- non-polar orthorhombic (Pbcn) Hf0.5Zr0.5O2 with N on 3.12% of the anion sites and F on 3.12% of the anion sites, stress-free, one quasi-random Hf16Zr16O60N2F2 cell: DFT (PBEsol) (remark: not checked against measurements) energy relative to the polar Pca21 phase 105.7 meV per formula unit
- aqueous [Ba(HPO4)(H2O)7], distorted dodecahedral, singlet, ligand bound by 1 phosphoryl O, protonated at phosphoryl O; ligand, in any protonation state: phosphate: B3LYP-D4/C-PCM with no outer waters highest harmonic wavenumber 3850 cm-1
- α-cristobalite SiO2(101) with a single-silanol density of 4.9 nm⁻², band of the torsion of CH3 bonded to C (one mode per cell) at the reacting site after the step O-HfCl3* + tBuOH → O-HfCl2(OtBu)* + HCl (earlier: HfCl4 binds at O-H and loses Cl as HCl), 1.6 nm² cell: r2SCAN+rVV10 (remark: not checked against measurements; the product may have lower forms) infrared intensity (per cell, field normal to the surface) 0.0 km/mol
- RhF6 adsorbed on Si-terminated MnP-type RhSi(011) (axes b < a < c) precovered with 10.1 F per nm², 1.58 nm² cell: r2SCAN+rVV10//rev-vdW-DF2 (remark: the same calculation in rev-vdW-DF2 missed its lab check on clean surfaces; the surface itself rearranges; it may split as it lands; the layer has a lower arrangement that the search missed; may include a further rebuilding of the surface) adsorption energy (negative if bound) -6.51 eV
- bond cleavage in BH3* to yield BH2* and H* on Rh(211) with an acetylacetonate adlayer of 1.7 ligands nm⁻², 1.78 nm² cell, acac: acetylacetonate: optB88-vdW//rev-vdW-DF2 (remark: the same calculation in rev-vdW-DF2 missed its lab check on clean surfaces' barriers; the clean surface's cell may differ in width) energy of the transition state less that on the clean surface, both relative to the gas -0.01 eV
- F-terminated bixbyite Y2O3(111) (3.1 F nm⁻²), reaction Y* + 3 F* + 3 Ga(NMe2)3(g) → Y vacancy + Y(NMe2)3(g) + 3 GaF(NMe2)2(g) at a top Y atom (originally bonded to 3 O and 3 F), 1.94 nm² cell: ωB97M-V//r2SCAN+rVV10 (remark: r2SCAN+rVV10 missed its lab check on which materials etch) overall reaction energy per atom removed 11.34 eV
- [Ru(NO3)(OH)3(H2O)2](aq), octahedral, triplet, ligand bound by 1 O; ligand, in any protonation state: nitrate: ωB97M-V/SMD//B3LYP-D4 with 12 explicit outer waters total intrinsic atomic orbital charge on the outer waters 0.15 e
- NH-terminated TiN(111) (1 ML of NH on the sites of the next N layer), surface N atom (bonded to H and 3 Ti, and to Al of the adsorbate; 0.2 Å above the adsorbate-free surface's top heavy atom) beside the adsorbed product of the step N-H* + AlMe2(OiPr) → N-AlMe(OiPr)* + CH4, coverage 1.08 per nm²: PBEsol ΔSCF on r2SCAN+rVV10 geometries (remark: its lab check passed, but had no case like this; an idealized termination; the product may have lower forms) core-level N 1s binding energy (from the Fermi level, calibrated to one measured line) 397.27 eV, core-level N 1s binding-energy shift (relative to the substrate's own line) -0.17 eV
- gallium arsenide, Ga vacancy defect next to a H interstitial, charge -2, C3v symmetry, local vibrational mode: the highest of 2, mainly a stretch of As-H: r2SCAN meta-GGA harmonic wavenumber 2166 cm-1, harmonic wavenumber (64-site cell, one k-point) 2176 cm-1, harmonic wavenumber (D in place of the defect's H) 1542 cm-1
- rhombohedral LAO (space group R-3c), La-site Nb: DD-RSH-CAM highest stable charge 2 e, lowest stable charge -1 e
- amorphous In-Zn mixed oxide with a molar In-to-Zn ratio of 5:1, In atom (bonded to 6 O at 2.09 to 2.34 Å), defect-free, quenched sample 5: r2SCAN meta-GGA (remark: such values missed their lab check, which had only other elements; a learned potential made the glass) quadrupole coupling C_Q of ¹¹⁵In -146 MHz, field-gradient asymmetry η 0.29
- reaction AlH3(N(CH3)3)* → AlH3* + N(CH3)3* on Al-terminated θ-CuAl2(001) precovered with 0.5 iPr-amd per nm², 1.83 nm² cell, iPr-amd: N,N'-diisopropylacetamidinate: rev-vdW-DF2 (remark: this method missed its lab check on clean surfaces' barriers; only an estimate, as no saddle converged; the clean surface's cell may differ in width) energy of the transition state less that on the clean surface, both relative to the gas 0.01 eV
- second transition state in the aqueous oxidation of the Ge-Ge bond of Ge(OGeH3)2(GeH3)-GeH3 (a cluster model of germanium under its native oxide) by peracetic acid, 3 further explicit waters, etchant at 1 mol/L, multistep oxidation; at this point: 2 Ge-O bonds form, Ge-Ge breaks and O-O breaks: B3LYP-D4/C-PCM Ge-Ge distance (bond to the leaving group) 2.567 Å, magnitude of the imaginary frequency 503 cm-1, Ge-O distance (forming bond) 3.122 Å, angle between the forming bond and the bond to the leaving group 95 degrees
- amorphous In-Ga mixed oxide with a molar In-to-Ga ratio of 1:5, O atom (bonded to 3 Ga; 3.12 Å from the defect) at interstitial H (charge -1; as a hydroxyl; nearest metals Ga at 2.5 Å, Ga at 2.5 Å, Ga at 2.6 Å, Ga at 2.6 Å and Ga at 3.0 Å): r2SCAN meta-GGA (remark: not checked against measurements; a learned potential made the glass; metals trap two of the electrons, and in HSE06 such forms are almost never as stable as charge +1; without the cell's charged background, about 0.2 eV higher per unit of positive charge; with the core hole its sign may differ) initial-state O 1s binding-energy shift (relative to its element's mean in the defect-free film) -0.17 eV, initial-state O 1s binding-energy shift (relative to the same atom without the defect) 0.04 eV
- MgZnO2 (space group Pmc2_1), Zn-site Na, an ordered alloy: r2SCAN meta-GGA Bader charge of the Na atom (defect charge -1) 0.84 e
- Be-doped BP (F-43m, 6.25% of B sites substituted, 2.7×10²¹ cm⁻³), periodic array of neutral dopants, at the undoped r2SCAN lattice, no spin-orbit coupling: HSE06 on r2SCAN geometries (remark: not checked against measurements) number of free holes per dopant 1, calculated band gap of the undoped host 1.962 eV
- baddeleyite-type hafnia, Hf-site Ca next to an O vacancy defect, in its lowest form at each charge: HSE06 hybrid DFT (remark: its two charges lie on unlike sites or axes; not checked against measurements) transition level above valence band (-1/-2) 4.94 eV, pressure coefficient of the transition level's height above the valence band (-1/-2) 4 meV/GPa, pressure coefficient of the transition level's depth below the conduction band (-1/-2) -4 meV/GPa
- molybdenum monocarbide (space group P-6m2), solute In atoms, rich limits set by the pure elements or spontaneous vacancies, ignoring other compounds: r2SCAN meta-GGA (remark: not checked against measurements) equilibrium activation energy of diffusion as an interstitial, from its most stable site (Mo-rich) 9.10 eV, equilibrium activation energy of diffusion as an interstitial, from its most stable site (C-rich) 9.53 eV
- gaseous H2S, name: hydrogen sulfide: binary-encounter-Bethe (BEB) theory on G0W0 levels//ωB97X-D3(BJ) (remark: not checked against measurements) electron-impact ionization rate coefficient (Maxwellian electrons, kT = 2 eV) 1.4e-16 m³/s, electron-impact ionization rate coefficient (Maxwellian electrons, kT = 3 eV) 1.1e-15 m³/s, electron-impact ionization rate coefficient (Maxwellian electrons, kT = 5 eV) 7.3e-15 m³/s, electron-impact ionization rate coefficient (Maxwellian electrons, kT = 10 eV) 3.6e-14 m³/s
- Rh in place of one Nb atom 0.7 Å below the Si-terminated NbSi2(10-12) surface: rev-vdW-DF2 height of Rh above the clean surface's top atoms -1.03 Å, displacement of Rh from the lattice site 0.29 Å, distance from Rh to the nearest Si 2.40 Å, distance from Rh to the nearest Nb 3.00 Å, Bader charge of Rh -0.82 e, largest displacement of a host atom 0.56 Å
- zircon-type ZrSiO4, O vacancy defect next to a H interstitial, charge -2, spin 1/2, about C1 symmetry, nucleus: Zr with 1 H at 2.02 Å and 7 O at 2.11 to 2.33 Å, 3.15 Å from the atom with the most spin: HSE06 hybrid DFT (remark: not checked against measurements) quadrupole coupling eQVzz/h of ⁹¹Zr 22.4 MHz, field-gradient asymmetry η 0.14
- near-surface diffusion of F deeper into Ni/Si-terminated NiSi(111), axes b < a < c, the most weakly bound atom of an adsorbed layer of 10.4 F atoms/nm² (8 per cell), with the others left on the surface, from its most stable site on the surface to that up to 2.15 Å deep: r2SCAN+rVV10 + harmonic transition-state theory on rescaled rev-vdW-DF2 geometries and vibrations (remark: not checked against measurements; metastable, as a structure with a displaced host atom lies lower; the saddle leads to a state with another adatom moved) log10 of the rate constant in s⁻¹ (200 °C) -24.9, log10 of the rate constant in s⁻¹ (300 °C) -18.3, log10 of the rate constant in s⁻¹ (400 °C) -13.7
- Bi_5 cluster on the clean TiC(100) surface, unreacted with the surface: RPBE (remark: the same calculation in r2SCAN+rVV10 missed its lab check; a larger cell may hold a lower, longer shape) energy of the heaped or upright form less the flat-lying form 0.93 eV
- zircon-type hafnium silicate, O-site N next to an O vacancy defect, in its lowest form at each charge: r2SCAN meta-GGA (remark: not checked against measurements) relaxation volume (charge -1, Fermi level at the valence band top) -0.5 Å³, relaxation volume (charge -1, Fermi level at the conduction band bottom) -4.5 Å³, slope of the formation energy with tensile biaxial strain in the (001) plane (charge -1, Fermi level at the valence band top) -7 meV/%, slope of the formation energy with tensile strain under uniaxial stress along [100] (charge -1, Fermi level at the valence band top, minimum over orientations) -12 meV/%, slope of the formation energy with tensile strain under uniaxial stress along [100] (charge -1, Fermi level at the valence band top, maximum over orientations) 5 meV/%
- wurtzite GaN (space group P63mc), B on Ga's site next to interstitial Be, charge +2, atom: N with 1 B at 1.55 Å, 1 Be at 1.86 Å and 3 Ga at 2.07 to 2.22 Å, 1.6 Å from the defect: HSE06 ΔSCF on r2SCAN geometries (remark: such values missed their lab check) core-level N 1s binding-energy shift (relative to the perfect crystal) 1.64 eV
- Pd substituting for one Ni atom at a depth of 0.7 Å in Si-terminated NiSi2(111): rev-vdW-DF2 (remark: this method missed its lab check on pure metals) substitution energy (Pd taken from solid Pd, Ni returned to ferromagnetic solid Ni) 0.42 eV, segregation energy (from the like site 3.8 Å deep, negative if this site is favored) -0.23 eV
- ferroelectric o-phase (Pca21) Hf0.5Zr0.5O2 (001) layer between two grounded Mo (110) contacts, 8 cation planes thick, ordered alloy, bcc Mo strained to fit the film, abrupt single-domain model, polarization counted from cubic fluorite, with W in place of the metal of the electrode's first plane at its top interface, polarized toward the top interface: LDA on r2SCAN+rVV10 geometries (remark: the same calculation in HSE06 missed its lab check) electron barrier (interface that the polarization points away from) 1.27 eV, electron barrier (interface that the polarization points toward) 1.67 eV, hole barrier (interface that the polarization points away from) 2.73 eV, hole barrier (interface that the polarization points toward) 2.32 eV
- amorphous SiO2 on amorphous InGaZnO4, Ga atom (bonded to 4 O at 1.81 to 2.05 Å and 1 Cl at 2.39 Å; bonded to the added Cl; 2.4 Å into the amorphous InGaZnO4 from the interface) at an O vacancy with added Cl (charge +1; 3.3 Å into the amorphous InGaZnO4 from the interface) in a stack: HSE06 hybrid DFT (remark: one small model of the interface; includes a wider rearrangement of the stack) intrinsic-atomic-orbital (IAO) charge of Ga (ground state) 1.03 e
- CoSi (space group P213), interstitial Cl, most stable site, Cl next to 2 Co and 2 Si, host Si displaced off the lattice sites, Cl taken from HCl with release of H2: r2SCAN+rVV10 on rescaled r2SCAN geometries (remark: not checked against measurements; the small cell strains the interstitial, raising its energy) solution energy (without zero-point energy) 9.76 eV, solution energy (with zero-point energy from r2SCAN) 9.79 eV
- W2C (space group P-31m), interstitial N, most stable site, N taken from N2 gas: r2SCAN+rVV10 on rescaled r2SCAN geometries (remark: not checked against measurements; the lowest interstitial has a host atom off its site, which may take a high barrier to reach; in the undisturbed crystal it would dissolve less, bind to vacancies more strongly and perhaps move faster) solution energy (without zero-point energy) 0.79 eV, solution energy (with zero-point energy from r2SCAN) 0.81 eV
- titanium disilicide (space group Cmcm), interstitial C (C_i) diffusion, at the highest saddle for diffusion within the (010) plane, C next to 3 Si and 1 Ti: r2SCAN meta-GGA vibrational energy ħω of C in the fixed host (lower of two modes across the path) 74 meV, vibrational energy ħω of C in the fixed host (higher of two modes across the path) 96 meV
- amorphous Ga-Zn mixed oxide with a molar Ga-to-Zn ratio of 1:5, Zn atom (bonded to 4 O; 3.23 Å from the defect) at an O vacancy holding one H (charge -1; as H on metal; the missing O was bonded to 1 Ga and 2 Zn; nearest metals Ga at 1.5 Å, Zn at 1.5 Å, Zn at 1.9 Å, Zn at 3.1 Å and Zn at 3.2 Å): HSE06 on r2SCAN geometries (remark: such values missed their lab check; a learned potential made the glass; it may ionize in a larger cell; metals trap two of the electrons, and in HSE06 such forms are almost never as stable as charge +1; the sign means little, as η is near 1) quadrupole coupling C_Q of ⁶⁷Zn -24.8 MHz